Calculated properties

When hexagonal cesium lanthanum telluride (CsLaTe2) (P6_3/mmc, no. 194) (lattice fixed to that of CsEuTe2) is calculated with HSE06, the theoretical Eg is 2.12 eV.